First-principles data

cubic B12Np [Fm-3m, cubic] / r²SCAN / E_form: -0.26 eV atom⁻¹
Tl4CaTe7 [P4/mbm], no spin / r²SCAN+rVV10 / E_form: -0.43 eV atom⁻¹
monoclinic AlS [P2/m, monoclinic] / HSE / calculated E_gap: 2.56 eV
monoclinic FeO4Ta [P21/c, monoclinic] / r²SCAN+U / max. atomic moment: 4.01 μ_B / saturation magnetization: 0.00 T / energy of the lowest non-ferromagnetic order relative to the ferromagnetic state: -92 meV per magnetic atom [measured: FeO4Ta (P42/mnm): ordered moment = 2.96 μB (for Fe, 77 K)]
trigonal Cl6Na2Ti [P-3m1, trigonal], temperature: 300 / r²SCAN+U+rVV10 / r²SCAN+U Boltzmann transport lattice thermal conductivity κ_lat along [001] at 300 K: 0.89 W/(m K)
orthorhombic FeO6Pt3 [Cmmm, orthorhombic] / r²SCAN+U / bulk modulus K: 220 GPa
TlCuO [P21/m] / r²SCAN+U / mass per unit volume: 8.25 g cm⁻³ / signed distance to the hull of all other phases (positive above): 19 meV per atom
NaC6 [R3m], spin-orbit: if heavy / r²SCAN / logarithmic average phonon frequency ω_log in r2SCAN, including any spin-orbit correction: 49.7 meV / defect-free London length λ_L calculated with r2SCAN, including the spin-orbit correction if any: 57 nm / ξ_0 (clean limit, r2SCAN + any SOC correction): 12 nm / relative spread of the superconducting gap over the Fermi surface (r2SCAN, with any SOC correction): 58 % / λ × mean-squared phonon energy from r2SCAN (SOC correction included, if any): 8551 meV²
Tl2CuCdScTe4 [R3m] / r²SCAN / volume per atom: 31.3 Å³/atom
CrB-type NiZr / GGA-PBEsol / net spin moment: 0.00 μ_B/atom
trigonal Hf2N3Sr [P-3m1, trigonal] / r²SCAN / optical transmission window width above the lowest-energy plasmon: 0.00 eV / bandwidth of hyperbolic dispersion: 0.00 eV / chroma √(a*² + b*²): 38 / lightness index L*: 37 / a*: 35 / b* (yellowness/blueness): -16
Nd2MgTiO6 [P21/c], (11-3) surface / r²SCAN+rVV10 / surface energy: 1.57 J/m^2
cubic ordered Mg0.25Hg0.75Te [P-43m, cubic], temperature: 600, bands: hse06, carriers: holes, doping: 19 / AMSET without the carriers' screening of phonons (r²SCAN's bands fitted to HSE06's, with spin-orbit coupling) / AMSET thermopower at 600 K for 10¹⁹ cm⁻³ hole doping: 370 μV/K / AMSET power factor S²σ at optimal hole doping at 600 K: 10.6 μW/(cm K²) / (S²σ)_max for hole doping along the highest-PF axis (AMSET, T = 600 K): 10.6 μW/(cm K²) / AMSET p-type PF_best/PF_worst at 600 K and the optimal doping for the best axis: 1.0 / peak p-type ZT at 600 K with an assumed lattice thermal conductivity: 0.45
Li4Ba3As4 [Immm] / HSE / calculated direct band gap: 0.67 eV
LiSr3CeMgCd4As7 [R3m] / GGA-PBEsol / mass per unit volume: 5.56 g cm⁻³ / signed distance to the hull of all other phases (positive above): 23 meV per atom
monoclinic CrO6Rh3 [Pc, monoclinic] / r²SCAN / max. atomic moment: 2.35 μ_B / saturation magnetization: 0.00 T / energy of the lowest non-ferromagnetic order relative to the ferromagnetic state: -5 meV per magnetic atom